Relaxed structures from a DFT study of these cases:
- an O vacancy with added 2 H near the interface of SiO2 on Si(001) (model 3)
- an O vacancy near the interface of SiO2 on Si(001) (model 3)

They can include metastable forms and reference structures, such as a clean host or a free molecule. Learned potentials proposed many of the starting structures, and made any amorphous part.

A periodic cell (H8O68Si133), relaxed in r2SCAN:
209
Lattice="10.8886 0 0 0 10.8886 0 0.5359 0.1607 30.0152" pbc="T T T"
O 8.321 2.688 0.243
O 2.821 8.174 0.156
Si 4.408 4.072 0.643
Si 1.672 7.077 0.606
Si 3.941 9.299 0.622
Si 1.287 1.265 0.704
Si 9.148 9.073 0.745
Si 7.257 1.54 0.772
Si 9.435 3.753 0.838
Si 7.455 7.359 0.766
Si 2.828 5.388 1.848
Si 5.582 8.194 1.94
Si 2.835 0.021 1.96
Si 8.324 5.501 1.966
Si 0.099 8.183 1.965
Si 5.682 2.742 2.062
Si 8.309 10.824 2.093
Si 0.045 2.592 2.174
Si 4.225 1.369 3.329
Si 1.488 4.07 3.316
Si 4.223 6.75 3.259
Si 1.457 9.556 3.338
Si 6.982 4.15 3.396
Si 9.714 6.776 3.374
Si 6.842 9.554 3.405
Si 9.63 1.25 3.52
Si 2.852 8.143 4.629
Si 2.855 2.728 4.689
Si 0.163 5.42 4.731
Si 5.558 5.459 4.719
Si 8.28 8.157 4.687
Si 5.532 0.029 4.762
Si 8.292 2.728 4.756
Si 0.147 10.834 4.813
Si 1.499 1.369 6.087
Si 6.91 1.387 6.106
Si 4.204 4.09 6.072
Si 9.677 4.069 6.094
Si 1.515 6.809 6.058
Si 6.926 6.818 6.077
Si 4.17 9.511 6.056
Si 9.627 9.489 6.107
Si 5.557 2.745 7.45
Si 8.294 5.439 7.421
Si 2.857 5.456 7.441
Si 11.014 8.139 7.431
Si 5.553 8.183 7.429
Si 2.835 10.88 7.434
Si 8.281 10.896 7.446
Si 0.135 2.712 7.459
Si 4.189 1.374 8.777
Si 9.643 1.362 8.822
Si 1.496 4.084 8.799
Si 6.935 4.097 8.804
Si 4.21 6.824 8.814
Si 9.657 6.785 8.789
Si 1.463 9.524 8.792
Si 6.899 9.551 8.8
Si 8.274 8.157 10.11
Si 5.534 10.934 10.147
Si 2.861 2.731 10.16
Si 8.28 2.737 10.183
Si 11.014 5.426 10.15
Si 5.586 5.464 10.162
Si 2.828 8.189 10.168
Si 11.007 10.879 10.166
Si 1.501 1.361 11.506
Si 6.862 1.407 11.533
Si 4.231 4.103 11.519
Si 9.661 4.096 11.541
Si 1.481 6.781 11.509
Si 6.945 6.824 11.526
Si 9.607 9.504 11.479
Si 4.174 9.596 11.516
Si 10.935 8.098 12.82
Si 5.562 8.233 12.81
Si 8.2 10.854 12.794
Si 11.042 2.713 12.853
Si 2.891 5.46 12.877
Si 8.306 5.467 12.914
Si 2.833 10.938 12.94
Si 5.551 2.796 12.964
Si 9.575 1.324 14.062
Si 1.401 9.45 14.113
Si 1.547 4.064 14.213
Si 4.253 6.904 14.195
Si 6.875 9.542 14.242
Si 6.952 4.173 14.335
Si 9.639 6.809 14.33
Si 4.188 1.445 14.354
Si 10.859 10.765 15.381
Si 8.368 2.699 15.529
Si 2.782 8.192 15.505
Si 11.088 5.402 15.57
Si 5.74 5.772 15.637
Si 8.236 8.214 15.649
Si 5.576 10.95 15.637
Si 3.032 2.995 15.748
O 1.041 0.913 16.07
Si 10.1 3.671 16.785
Si 3.981 9.693 16.809
Si 7.25 1.181 16.92
Si 4.195 4.653 16.862
Si 1.759 6.577 16.883
Si 9.38 9.779 16.914
Si 0.809 2.022 17.229
O 2.326 2.617 17.239
Si 6.857 7.155 17.244
O 2.995 5.64 17.426
O 8.325 10.935 17.439
H 3.074 10.615 17.549
O 4.991 4.04 18.145
H 9.699 4.075 18.145
O 6.729 2.028 18.218
O 0.995 7.182 18.187
Si 5.288 8.561 18.305
O 9.962 9.021 18.251
O 11.198 1.205 18.535
Si 6.298 3.443 18.876
O 7.541 4.494 18.887
Si 10.576 7.697 18.972
Si 7.893 6.074 19.147
O 9.474 6.498 19.052
H 4.566 7.636 19.223
O 5.965 9.789 19.196
Si 10.944 1.252 20.127
O 5.858 3.18 20.392
O 11.075 8.146 20.445
O 9.36 1.21 20.506
O 0.702 2.631 20.632
O 4.696 0.829 20.672
O 7.472 6.365 20.707
Si 5.671 10.429 20.65
O 0.722 10.796 20.757
O 3.278 2.972 21.03
Si 4.745 2.355 21.214
O 7.066 10.922 21.273
O 1.635 4.995 21.371
Si 10.95 9.452 21.39
Si 1.799 3.371 21.548
O 3.167 7.263 21.544
O 4.955 9.286 21.52
Si 8.61 0.263 21.598
O 9.366 9.72 21.617
Si 2.363 6.081 22.317
Si 7.037 6.176 22.265
Si 4.431 7.992 22.3
O 5.617 6.907 22.451
O 6.949 4.604 22.685
O 5.251 2.493 22.75
O 0.784 9.177 22.797
O 1.49 2.865 23.048
O 8.729 0.937 23.053
O 3.482 5.245 23.149
O 8.052 6.923 23.287
O 1.357 6.706 23.416
Si 6.206 3.487 23.609
H 3.971 8.425 23.616
H 1.936 3.259 23.805
Si 0.761 8.093 23.992
O 7.225 2.553 24.448
Si 8.082 1.181 24.503
O 10.171 7.794 24.51
O 5.312 4.285 24.697
Si 3.91 5.071 24.689
Si 8.706 7.205 24.738
O 7.166 10.776 24.918
O 1.593 8.69 25.221
O 2.716 4.159 25.308
O 4.046 6.493 25.429
O 9.311 1.391 25.534
O 8.759 5.789 25.539
O 7.949 8.331 25.634
O 5.444 8.778 25.757
Si 6.889 9.52 25.921
H 2.973 10.636 26.049
O 0.766 2.622 26.169
Si 4.564 7.611 26.484
Si 2.242 9.445 26.492
Si 2.036 3.51 26.622
Si 10.158 2.185 26.65
O 9.379 3.57 26.994
Si 8.996 5.15 27.008
O 3.286 8.361 27.14
O 3.142 2.575 27.331
O 5.309 4.124 27.438
O 6.953 10.148 27.422
O 1.094 9.911 27.541
O 1.64 4.723 27.604
O 5.447 6.806 27.585
O 5.401 1.416 27.736
O 10.207 5.995 27.708
O 10.348 1.142 27.883
O 7.633 5.313 27.852
Si 4.588 2.784 28.017
Si 6.053 5.403 28.129
Si 6.17 0.196 28.488
Si 0.599 5.489 28.569
Si 11.032 10.723 28.571
O 9.926 9.701 29.181
O 1.402 6.691 29.288
H 7.703 7.288 29.347
O 5.106 10.16 29.291
O 7.226 0.889 29.488
O 4.423 3.072 29.605
O 10.924 4.419 29.63
H 2.333 2.374 29.726
O 5.795 5.307 29.733
O 0.975 0.3 29.874

A periodic cell (H8O68Si133), relaxed in r2SCAN:
209
Lattice="10.8886 0 0 0 10.8886 0 0.5359 0.1607 30.0152" pbc="T T T"
O 8.337 2.683 0.246
O 2.83 8.173 0.168
Si 1.685 7.073 0.62
Si 3.952 9.295 0.634
Si 1.299 1.262 0.714
Si 4.42 4.066 0.651
Si 9.161 9.066 0.749
Si 7.271 1.535 0.775
Si 7.463 7.355 0.766
Si 9.452 3.741 0.852
Si 2.837 5.381 1.856
Si 5.592 8.19 1.947
Si 2.846 0.022 1.969
Si 8.336 5.5 1.965
Si 0.108 8.183 1.974
Si 5.699 2.742 2.067
Si 8.319 10.82 2.096
Si 0.052 2.579 2.191
Si 4.233 1.376 3.332
Si 1.491 4.07 3.322
Si 4.228 6.749 3.264
Si 1.462 9.561 3.344
Si 6.992 4.155 3.401
Si 9.717 6.779 3.378
Si 6.848 9.556 3.407
Si 9.63 1.246 3.532
Si 2.856 8.148 4.63
Si 2.861 2.733 4.694
Si 0.166 5.424 4.733
Si 5.564 5.463 4.723
Si 8.283 8.162 4.69
Si 5.537 0.035 4.761
Si 8.296 2.732 4.761
Si 0.151 10.835 4.821
Si 1.5 1.379 6.089
Si 6.909 1.397 6.107
Si 4.205 4.099 6.075
Si 9.678 4.079 6.096
Si 1.514 6.818 6.058
Si 6.925 6.827 6.08
Si 4.17 9.523 6.052
Si 9.626 9.495 6.112
Si 8.294 5.45 7.422
Si 2.855 5.468 7.44
Si 11.013 8.148 7.433
Si 5.55 8.199 7.426
Si 2.836 10.891 7.432
Si 8.279 10.908 7.446
Si 0.135 2.725 7.46
Si 5.556 2.756 7.451
Si 4.185 1.389 8.776
Si 9.637 1.38 8.819
Si 1.49 4.102 8.799
Si 6.931 4.113 8.802
Si 4.2 6.847 8.809
Si 9.652 6.798 8.79
Si 1.46 9.539 8.788
Si 6.892 9.568 8.798
Si 5.526 0.062 10.147
Si 5.582 5.492 10.146
Si 8.267 8.175 10.104
Si 2.857 2.752 10.154
Si 8.275 2.755 10.182
Si 11.007 5.443 10.154
Si 2.817 8.205 10.171
Si 11.004 10.898 10.157
Si 1.491 1.385 11.496
Si 6.852 1.43 11.528
Si 4.221 4.144 11.499
Si 9.651 4.117 11.545
Si 1.463 6.804 11.518
Si 6.937 6.845 11.519
Si 9.602 9.526 11.464
Si 4.162 9.614 11.515
Si 10.907 8.122 12.824
Si 5.551 8.248 12.805
Si 8.2 10.874 12.778
Si 2.817 0.074 12.929
Si 11.036 2.735 12.85
Si 5.544 2.848 12.935
Si 2.88 5.484 12.876
Si 8.293 5.493 12.915
Si 9.565 1.348 14.053
Si 1.377 9.479 14.105
Si 1.533 4.091 14.213
Si 4.242 6.924 14.197
Si 6.876 9.56 14.218
Si 4.172 1.509 14.302
Si 6.939 4.204 14.337
Si 9.603 6.84 14.346
Si 10.827 10.784 15.381
Si 5.606 0.156 15.531
Si 8.376 2.739 15.518
Si 2.778 8.24 15.487
Si 11.078 5.442 15.565
Si 3.018 3.018 15.747
Si 5.716 5.786 15.655
Si 8.176 8.226 15.687
O 0.995 0.936 16.083
Si 3.984 9.849 16.657
Si 10.096 3.71 16.789
Si 7.24 1.227 16.89
Si 4.167 4.67 16.881
Si 1.748 6.626 16.874
Si 9.339 9.801 16.916
Si 0.792 2.047 17.243
O 2.316 2.625 17.234
Si 6.766 7.182 17.302
O 2.959 5.659 17.42
H 3.074 10.76 17.401
O 8.282 10.961 17.436
H 9.658 4.111 18.14
O 6.672 2.059 18.174
O 4.935 4.076 18.195
O 0.97 7.226 18.171
Si 5.114 8.637 18.192
O 9.93 9.057 18.258
O 11.201 1.239 18.56
H 4.054 7.801 18.807
Si 6.243 3.443 18.895
O 7.481 4.504 18.921
O 9.442 6.516 18.994
Si 10.542 7.72 18.956
Si 7.873 6.074 19.194
O 5.75 9.716 19.273
Si 10.939 1.253 20.151
H 5.308 7.118 20.212
O 5.822 3.092 20.4
O 11.034 8.141 20.44
O 9.349 1.206 20.506
O 0.699 2.619 20.69
O 7.614 6.294 20.803
Si 5.613 10.349 20.754
O 0.703 10.782 20.767
O 4.637 0.745 20.864
O 3.275 2.934 21.125
O 7.059 10.88 21.206
Si 4.738 2.305 21.299
O 1.65 4.983 21.431
Si 10.925 9.44 21.399
Si 4.82 7.57 21.507
Si 8.583 0.259 21.586
Si 1.792 3.356 21.616
O 3.24 7.211 21.618
O 9.347 9.722 21.642
O 5.033 9.167 21.705
Si 2.413 6.048 22.381
Si 7.184 6.081 22.36
O 5.723 6.76 22.587
O 5.302 2.493 22.81
O 7.118 4.507 22.763
O 0.754 9.143 22.8
O 8.667 0.964 23.029
O 1.456 2.866 23.116
O 3.511 5.159 23.172
O 8.188 6.884 23.341
O 1.428 6.711 23.47
Si 6.275 3.456 23.68
H 1.936 3.238 23.863
Si 0.818 8.101 24.026
Si 8.114 1.148 24.526
O 7.23 2.503 24.567
O 10.267 7.773 24.64
O 5.393 4.32 24.725
Si 3.965 5.056 24.709
Si 8.793 7.178 24.811
O 7.236 10.723 24.937
O 1.701 8.769 25.183
O 2.795 4.132 25.356
O 4.051 6.508 25.396
O 9.386 1.359 25.504
O 8.807 5.747 25.582
O 7.994 8.287 25.689
O 5.48 8.758 25.735
Si 6.928 9.48 25.939
H 3.045 10.669 26.145
O 0.803 2.619 26.176
Si 4.595 7.598 26.464
Si 2.304 9.46 26.512
Si 10.2 2.156 26.645
Si 2.073 3.496 26.65
O 9.402 3.523 27.015
Si 9.02 5.101 27.048
O 3.33 8.35 27.145
O 3.149 2.54 27.377
O 5.31 4.099 27.448
O 6.965 10.115 27.439
O 1.126 9.876 27.55
O 1.668 4.714 27.622
O 5.48 6.775 27.552
O 5.423 1.396 27.741
O 10.217 5.955 27.756
O 10.385 1.11 27.872
O 7.647 5.26 27.876
Si 4.605 2.756 28.039
Si 6.064 5.377 28.128
Si 6.189 0.176 28.497
Si 0.626 5.467 28.596
Si 11.067 10.698 28.573
O 9.953 9.687 29.187
O 1.418 6.682 29.304
H 7.706 7.284 29.347
O 5.119 10.153 29.304
O 7.245 0.876 29.493
O 4.453 3.045 29.628
O 10.971 4.391 29.662
O 5.788 5.306 29.731
H 2.34 2.388 29.75
O 1.007 0.291 29.872

A periodic cell (H8O68Si133), relaxed in r2SCAN:
209
Lattice="10.8886 0 0 0 10.8886 0 0.5359 0.1607 30.0152" pbc="T T T"
O 2.815 8.193 0.14
O 8.302 2.713 0.259
Si 1.664 7.098 0.598
Si 3.935 9.318 0.609
Si 1.282 1.286 0.693
Si 4.409 4.074 0.673
Si 9.153 9.089 0.744
Si 7.251 1.561 0.801
Si 9.413 3.785 0.847
Si 7.456 7.381 0.776
Si 2.822 5.406 1.845
Si 5.576 8.215 1.935
Si 2.828 0.037 1.954
Si 8.309 5.522 1.985
Si 0.097 8.196 1.97
Si 5.672 2.746 2.094
Si 8.315 10.838 2.098
Si 0.041 2.616 2.161
Si 4.215 1.369 3.342
Si 1.485 4.084 3.314
Si 4.219 6.766 3.256
Si 1.456 9.569 3.338
Si 6.974 4.165 3.413
Si 9.713 6.788 3.382
Si 6.843 9.566 3.405
Si 9.635 1.269 3.517
Si 2.85 8.155 4.629
Si 2.848 2.738 4.692
Si 0.161 5.428 4.734
Si 5.549 5.474 4.726
Si 8.277 8.168 4.69
Si 5.531 0.033 4.767
Si 8.292 2.738 4.759
Si 0.146 10.847 4.813
Si 1.498 1.377 6.091
Si 6.91 1.394 6.106
Si 4.2 4.097 6.075
Si 9.678 4.076 6.098
Si 1.515 6.816 6.059
Si 6.925 6.826 6.081
Si 4.17 9.514 6.06
Si 9.626 9.499 6.107
Si 8.293 5.443 7.423
Si 2.854 5.461 7.444
Si 11.012 8.144 7.431
Si 5.552 8.187 7.433
Si 2.835 10.885 7.434
Si 8.28 10.901 7.448
Si 0.133 2.717 7.463
Si 5.557 2.75 7.45
Si 4.192 1.375 8.777
Si 9.643 1.365 8.824
Si 1.496 4.086 8.803
Si 6.937 4.098 8.805
Si 4.211 6.826 8.816
Si 9.657 6.787 8.79
Si 1.466 9.525 8.791
Si 6.9 9.553 8.801
Si 8.272 8.155 10.11
Si 5.534 10.932 10.15
Si 2.863 2.731 10.158
Si 8.281 2.737 10.185
Si 11.013 5.427 10.153
Si 5.587 5.464 10.16
Si 2.83 8.189 10.17
Si 11.008 10.877 10.164
Si 1.506 1.354 11.502
Si 6.863 1.404 11.533
Si 4.233 4.103 11.516
Si 9.665 4.091 11.546
Si 1.484 6.78 11.51
Si 6.946 6.82 11.527
Si 9.609 9.501 11.474
Si 4.178 9.591 11.523
Si 10.936 8.096 12.816
Si 5.561 8.22 12.819
Si 8.201 10.846 12.789
Si 11.051 2.703 12.85
Si 2.893 5.456 12.876
Si 8.307 5.463 12.915
Si 2.835 10.933 12.943
Si 5.553 2.795 12.959
Si 9.584 1.31 14.053
Si 1.403 9.443 14.115
Si 1.56 4.051 14.21
Si 4.251 6.889 14.208
Si 6.885 9.528 14.24
Si 4.194 1.445 14.35
Si 6.953 4.164 14.333
Si 9.648 6.803 14.326
Si 10.863 10.757 15.385
Si 8.378 2.688 15.51
Si 2.768 8.176 15.511
Si 11.092 5.383 15.558
Si 5.739 5.749 15.649
Si 5.585 10.946 15.618
Si 8.252 8.203 15.652
Si 3.047 2.993 15.758
O 1.033 0.929 16.058
Si 10.091 3.668 16.786
Si 3.98 9.694 16.775
Si 7.261 1.174 16.898
Si 4.198 4.645 16.902
Si 1.742 6.556 16.892
Si 9.389 9.77 16.927
Si 0.812 2.023 17.232
O 2.328 2.616 17.241
Si 6.873 7.13 17.235
O 2.988 5.634 17.441
O 8.339 10.937 17.433
H 3.087 10.611 17.537
H 9.654 4.103 18.128
O 6.739 2.051 18.17
O 4.981 4.052 18.208
O 0.931 7.118 18.187
Si 5.311 8.568 18.243
O 9.954 9.009 18.271
O 0.348 1.186 18.537
Si 6.292 3.418 18.909
O 7.51 4.497 18.987
Si 10.556 7.686 19.009
O 6.004 9.825 19.083
Si 7.833 6.09 19.212
O 9.416 6.529 19.177
H 4.584 7.669 19.178
Si 11.004 1.25 20.131
O 5.871 3.011 20.397
O 11.143 8.154 20.446
O 9.427 1.226 20.518
O 0.746 2.638 20.624
Si 5.783 10.337 20.599
O 7.309 6.428 20.735
O 4.701 0.643 20.769
O 0.786 10.802 20.776
O 3.311 2.824 21.03
Si 4.766 2.196 21.239
O 7.147 10.95 21.17
O 1.796 4.938 21.378
O 3.422 7.102 21.449
O 5.33 9.034 21.412
Si 11.011 9.455 21.399
Si 8.67 0.258 21.577
Si 1.867 3.316 21.556
O 9.42 9.714 21.591
Si 4.765 7.73 22.173
Si 2.523 6.047 22.295
Si 6.689 6.297 22.259
O 6.641 4.707 22.69
O 5.254 2.382 22.774
O 0.816 9.18 22.825
O 8.751 0.885 23.055
O 1.535 2.83 23.057
O 3.625 5.266 23.21
O 1.469 6.707 23.317
O 7.631 7.021 23.397
Si 6.132 3.459 23.612
O 4.143 8.284 23.572
H 1.916 3.271 23.824
Si 0.713 7.996 23.92
O 10.064 7.587 24.144
H 4.74 8.742 24.178
O 7.293 2.608 24.355
Si 8.092 1.206 24.481
Si 8.604 7.216 24.677
O 5.231 4.081 24.804
Si 3.928 5.023 24.772
O 7.146 10.828 24.942
O 2.626 4.219 25.313
O 1.31 8.477 25.332
O 9.309 1.413 25.526
O 8.673 5.825 25.528
O 4.178 6.389 25.573
O 8.089 8.437 25.641
H 2.8 10.492 25.75
O 5.539 8.746 25.814
Si 6.964 9.562 25.957
O 0.755 2.633 26.209
Si 2.134 9.362 26.407
Si 2.021 3.531 26.645
Si 4.602 7.602 26.552
Si 10.136 2.205 26.658
O 9.351 3.597 26.972
Si 8.978 5.183 26.985
O 3.275 8.377 27.059
O 3.176 2.617 27.304
O 5.325 4.186 27.489
O 1.113 9.951 27.527
O 6.991 10.19 27.452
O 10.224 6.016 27.638
O 5.424 1.46 27.743
O 1.647 4.719 27.661
O 5.456 6.878 27.73
O 10.315 1.15 27.885
O 7.649 5.364 27.881
Si 4.605 2.827 28.025
Si 6.076 5.447 28.201
Si 6.174 0.231 28.503
Si 0.578 5.522 28.562
Si 11.031 10.737 28.56
O 9.94 9.7 29.176
O 1.378 6.73 29.281
O 5.097 10.182 29.274
H 7.719 7.309 29.355
O 7.213 0.91 29.523
O 4.421 3.093 29.616
O 10.859 4.481 29.625
H 2.331 2.39 29.71
O 5.844 5.304 29.803
O 0.97 0.322 29.863

A periodic cell (H8O68Si133), relaxed in r2SCAN:
209
Lattice="10.8886 0 0 0 10.8886 0 0.5359 0.1607 30.0152" pbc="T T T"
O 8.323 2.686 0.243
O 2.823 8.173 0.155
Si 4.409 4.071 0.642
Si 1.674 7.075 0.605
Si 3.944 9.297 0.62
Si 1.289 1.263 0.702
Si 9.15 9.071 0.744
Si 7.259 1.538 0.772
Si 9.438 3.752 0.837
Si 7.456 7.357 0.765
Si 2.83 5.386 1.847
Si 5.583 8.193 1.94
Si 2.837 0.019 1.959
Si 8.326 5.5 1.964
Si 0.101 8.182 1.964
Si 5.684 2.74 2.061
Si 8.311 10.822 2.092
Si 0.048 2.591 2.173
Si 4.227 1.367 3.328
Si 1.489 4.069 3.315
Si 4.224 6.748 3.258
Si 1.46 9.554 3.337
Si 6.984 4.149 3.396
Si 9.716 6.774 3.373
Si 6.844 9.552 3.404
Si 9.632 1.249 3.519
Si 2.854 8.142 4.628
Si 2.857 2.727 4.688
Si 0.165 5.419 4.731
Si 5.56 5.458 4.718
Si 8.281 8.155 4.686
Si 5.534 0.027 4.761
Si 8.294 2.726 4.755
Si 0.149 10.832 4.812
Si 1.501 1.368 6.086
Si 6.912 1.386 6.105
Si 4.206 4.088 6.071
Si 9.679 4.068 6.093
Si 1.517 6.807 6.058
Si 6.928 6.816 6.076
Si 4.171 9.509 6.056
Si 9.629 9.487 6.106
Si 5.559 2.744 7.449
Si 8.295 5.437 7.421
Si 2.859 5.454 7.44
Si 11.016 8.137 7.43
Si 5.555 8.181 7.428
Si 2.836 10.879 7.433
Si 8.282 10.894 7.444
Si 0.137 2.711 7.458
Si 4.191 1.372 8.776
Si 9.645 1.361 8.821
Si 1.498 4.082 8.799
Si 6.937 4.096 8.803
Si 4.211 6.822 8.813
Si 9.659 6.783 8.788
Si 1.465 9.523 8.791
Si 6.901 9.55 8.799
Si 11.015 5.424 10.149
Si 8.275 8.154 10.109
Si 5.535 10.932 10.146
Si 2.862 2.729 10.159
Si 8.281 2.735 10.182
Si 5.588 5.462 10.161
Si 2.83 8.187 10.167
Si 11.008 10.877 10.165
Si 1.502 1.359 11.505
Si 6.864 1.405 11.532
Si 4.233 4.101 11.519
Si 9.663 4.093 11.54
Si 1.483 6.779 11.508
Si 6.947 6.822 11.525
Si 9.608 9.502 11.477
Si 4.176 9.594 11.516
Si 10.936 8.095 12.818
Si 5.563 8.23 12.81
Si 8.201 10.851 12.793
Si 11.044 2.71 12.852
Si 2.893 5.458 12.876
Si 8.308 5.464 12.913
Si 2.834 10.935 12.939
Si 5.553 2.793 12.964
Si 9.577 1.321 14.061
Si 1.403 9.447 14.112
Si 1.549 4.061 14.212
Si 4.255 6.901 14.194
Si 6.877 9.539 14.241
Si 6.954 4.171 14.335
Si 9.641 6.806 14.328
Si 4.189 1.441 14.354
Si 10.86 10.761 15.38
Si 8.369 2.695 15.527
Si 2.783 8.189 15.504
Si 11.089 5.398 15.569
Si 5.742 5.77 15.637
Si 8.239 8.211 15.648
Si 5.579 10.947 15.636
Si 3.034 2.992 15.748
O 1.042 0.91 16.07
Si 10.101 3.667 16.784
Si 3.982 9.69 16.808
Si 7.252 1.178 16.919
Si 4.197 4.649 16.862
Si 1.76 6.574 16.882
Si 9.382 9.776 16.914
Si 0.81 2.019 17.228
O 2.327 2.615 17.239
Si 6.86 7.153 17.243
O 2.997 5.637 17.425
O 8.327 10.932 17.438
H 3.076 10.612 17.548
O 4.992 4.039 18.146
H 9.699 4.072 18.144
O 6.731 2.026 18.215
O 0.996 7.179 18.186
O 9.964 9.017 18.25
Si 5.29 8.559 18.305
O 11.201 1.202 18.535
Si 6.3 3.441 18.875
O 7.542 4.492 18.886
Si 10.577 7.694 18.972
Si 7.894 6.072 19.147
O 9.475 6.495 19.053
H 4.569 7.634 19.222
O 5.965 9.787 19.195
Si 10.948 1.251 20.127
O 5.863 3.174 20.391
O 11.078 8.144 20.444
O 9.364 1.212 20.507
O 0.708 2.63 20.63
Si 5.673 10.428 20.65
O 4.694 0.826 20.673
O 7.472 6.363 20.706
O 0.724 10.794 20.758
O 3.283 2.974 21.028
Si 4.748 2.353 21.214
O 7.068 10.928 21.267
O 1.639 4.995 21.37
Si 10.95 9.45 21.388
Si 1.804 3.371 21.547
O 3.174 7.262 21.545
O 4.963 9.284 21.522
Si 8.612 0.264 21.595
O 9.364 9.719 21.61
Si 2.369 6.08 22.316
Si 7.041 6.174 22.265
Si 4.436 7.991 22.303
O 5.623 6.907 22.457
O 5.254 2.49 22.75
O 6.951 4.602 22.684
O 0.779 9.175 22.798
O 1.495 2.863 23.046
O 8.732 0.933 23.052
O 3.486 5.242 23.149
O 8.061 6.919 23.285
O 1.363 6.706 23.415
Si 6.209 3.485 23.608
H 3.974 8.426 23.617
H 1.942 3.258 23.804
Si 0.764 8.092 23.993
O 7.23 2.551 24.446
Si 8.085 1.178 24.502
O 10.177 7.787 24.517
O 5.316 4.282 24.698
Si 3.915 5.069 24.689
Si 8.71 7.201 24.738
O 7.169 10.774 24.918
O 1.597 8.692 25.219
O 2.719 4.158 25.308
O 4.051 6.492 25.428
O 9.315 1.388 25.532
O 8.757 5.785 25.54
O 7.951 8.328 25.631
O 5.447 8.778 25.758
Si 6.892 9.518 25.921
H 2.978 10.634 26.051
O 0.769 2.621 26.169
Si 4.567 7.609 26.484
Si 2.246 9.443 26.492
Si 10.16 2.182 26.649
Si 2.038 3.509 26.622
O 9.38 3.567 26.994
Si 8.998 5.147 27.009
O 3.288 8.357 27.139
O 3.145 2.572 27.331
O 5.311 4.122 27.438
O 6.957 10.146 27.422
O 1.098 9.908 27.541
O 1.642 4.721 27.603
O 5.451 6.804 27.585
O 5.403 1.414 27.735
O 10.209 5.992 27.707
O 10.351 1.139 27.882
O 7.636 5.309 27.854
Si 4.59 2.782 28.017
Si 6.055 5.401 28.129
Si 6.173 0.194 28.487
Si 0.601 5.487 28.568
Si 11.035 10.72 28.57
O 9.929 9.698 29.18
O 1.404 6.69 29.288
H 7.703 7.287 29.346
O 5.109 10.157 29.29
O 7.228 0.888 29.487
O 4.426 3.069 29.605
O 10.926 4.417 29.63
H 2.335 2.372 29.723
O 5.796 5.306 29.733
O 0.977 0.298 29.874
